We ran r2SCAN on In on Ga's site next to a vacancy of Ga in wurtzite GaN (space group P63mc) (remark: In_Ga–v_Ga can rearrange into a lower defect) and found that its binding energy (positive if they attract) (In_Ga(0) + v_Ga(0) → In_Ga–v_Ga(0)) is 0.00 eV, its binding energy (positive if they attract) (In_Ga(0) + v_Ga(-1) → In_Ga–v_Ga(-1)) is 0.08 eV, its binding energy (positive if they attract) (In_Ga(0) + v_Ga(-2) → In_Ga–v_Ga(-2)) is 0.06 eV and its binding energy (positive if they attract) (In_Ga(0) + v_Ga(-3) → In_Ga–v_Ga(-3)) is 0.03 eV.
When the point defect V<sub>Mo</sub> in Mo<sub>2</sub>SeS<sub>3</sub> (space group P3m1) (site 1b at 1/3 2/3 0.49) is calculated with r2SCAN+rVV10 with HSE06 band edges, the unpaired electrons (charge +1) is 1.